r²SCAN predicts that titanium-doped GaAs (F-43m) with a dopant concentration of 6.9×10²⁰ atoms/cm³ (3.12% of the gallium replaced) (without spin-orbit coupling, r2SCAN cell size and shape kept as before doping, periodically spaced neutral dopants, local point group -42m) (remark: not checked against measurements; another form is close in energy, and other methods may prefer it) has a calculated mean position of the lowest impurity band in the majority spin channel within the gap above E_VBM of 0.52 eV, a calculated lower edge of the lowest majority-spin in-gap impurity band relative to the VBM of 0.46 eV, a calculated lowest majority-spin in-gap IB top above the VBM of 0.54 eV, a degree of filling of the lowest majority-spin impurity band in the forbidden gap of 100 %, a localisation on the Ti atom of the lowest majority-spin in-gap impurity band of 80 % and a share of the lowest majority-spin impurity band in the gap residing on Ti's neighboring atoms of 3 %.

HSE06 on r2SCAN geometries predicts that bulk BAs (F-43m) in which O substitutes for 6.25% of the As (N_O = 2.3×10²¹ cm⁻³) (periodically repeated neutral impurities of C_2v symmetry, r2SCAN lattice of the pure host, spin-orbit coupling not included) (remark: not checked against measurements; the valence band edge is ill-defined) has a calculated mean position of the lowest impurity band in the majority spin channel within the gap above E_VBM of 0.33 eV, a calculated lower edge of the lowest majority-spin in-gap impurity band relative to the VBM of 0.17 eV, a calculated lowest majority-spin in-gap IB top above the VBM of 0.49 eV, a degree of filling of the lowest majority-spin impurity band in the forbidden gap of 100 %, a localisation on the O atom of the lowest majority-spin in-gap impurity band of 6 % and a share of the lowest majority-spin impurity band in the gap residing on O's neighboring atoms of 46 %.

LAK on r2SCAN geometries predicts that Mn-substituted 4H-SiC (P63mc, 6.25% of Si atoms replaced, dopant density 3.0×10²¹ cm⁻³) (neutral impurity under periodic boundary conditions, cubic-like (k) site surrounded by 4 C, site-symmetry group 3m, cell held at the undoped r2SCAN lattice, without spin-orbit coupling) (remark: not checked against measurements; another form is close in energy, and other methods may prefer it) has a calculated mean position of the lowest impurity band in the majority spin channel within the gap above E_VBM of 1.14 eV, a calculated lower edge of the lowest majority-spin in-gap impurity band relative to the VBM of 0.64 eV, a calculated lowest majority-spin in-gap IB top above the VBM of 1.72 eV, a degree of filling of the lowest majority-spin impurity band in the forbidden gap of 94 %, a localisation on the Mn atom of the lowest majority-spin in-gap impurity band of 58 % and a share of the lowest majority-spin impurity band in the gap residing on Mn's neighboring atoms of 23 %.